Computed values

GaAlNBi (space group Pmn21) by rev-vdW-DF2 → formation energy -0.17 eV/atom
ZrNbO₄ (space group R3̄m) by r2SCAN meta-GGA (remark: doubtful) → mean nearest-neighbour (NN) spacing 2.161 Å, c lattice constant 17.40 Å
ordered Sr₃Al₀.₅Ga₀.₅O (space group I4/mmm) by BEEF-vdW → cell volume per atom 28.0 Å³ per atom
Hf₂PtGe (space group P2₁/m), under biaxial strain of +1.5% in the (001) plane by HSE06 hybrid DFT → N(E) within ~0.2 eV of E_F 0.460 states/eV per atom, ΔE vs. the undeformed cell 6.696 meV/atom, mean in-plane stress (negative in compression) 3.561 GPa
scandium fluoride (ScF₃) (space group Pm3̄m) by HSE06 hybrid DFT → theoretical minimum direct band gap 9.311 eV
Ba2AuO2I (space group R-3m) by MACE-MPA-0 (machine-learned potential) → cell volume per atom 29.9 Å³ per atom
BiAlCl₆ (space group R3̄) by vdW-DF-cx → formation energy -1.44 eV/atom
W₄Al₃ (space group I4/mmm) by PET-OMAD-S (machine-learned potential) → lowest ω_opt(Γ) (< 0 if imaginary) 83.92 cm⁻¹